First-principles data

Within HSE, oxygen vacancy with 2 incorporated hydrogen atoms near the interface of amorphous Al2O3 on amorphous InGaZnO4 (1.2 Å from interface 1 on the amorphous Al2O3 side) (remark: one site in one model; includes a wider rearrangement of the stack; a lower structure may be missing; the passivant doesn't stay bonded at the defect; an unsure charge correction; not checked against measurements) is found to have a binding energy (positive if bound) relative to 2 separate atoms of interstitial H 5.2 Å into the amorphous Al2O3, Fermi level at the VBM of amorphous InGaZnO4 of -0.44 eV and a binding energy (positive if bound) relative to 2 separate atoms of interstitial H 5.2 Å into the amorphous Al2O3, Fermi level at mid-gap of amorphous InGaZnO4 of -0.44 eV.